First-principles data

Task: estimate the DD-PBE0 on HSE06 geometries result for a Ge–Ge defect pair (Ge_Si–Ge_Si) in α-quartz silica (charge -1, spin 1/2, about C1 symmetry, nucleus: O with 1 Si at 1.59 Å and 1 Ge at 1.85 Å, 1.85 Å from the atom with the most spin) (remark: this charge is never the stable one).
Answer: isotropic ¹⁷O HFCC -137 MHz, b(¹⁷O) in A∥ = a + 2b -25.4 MHz, ¹⁷O quadrupolar coupling constant CQ -4.69 MHz and spin density integrated over the atom's Voronoi cell 0.158 electrons

Task: estimate the r2SCAN on HSE06 geometries result for an O–H defect pair (O_i–H_i) in HfO2 (hafnia) (No. 29) (charge 0, spin 1/2, about C1 symmetry, nucleus: O with 1 H at 0.99 Å and 3 Hf at 2.14 to 2.40 Å, part of the defect, 2.29 Å from the atom with the most spin) (remark: this charge is never the stable one; the electron may be partly the host's own; in a test radical the isotropic part was over 25% off the all-electron value).
Answer: isotropic ¹⁷O HFCC -11.1 MHz and b(¹⁷O) in A∥ = a + 2b -3.44 MHz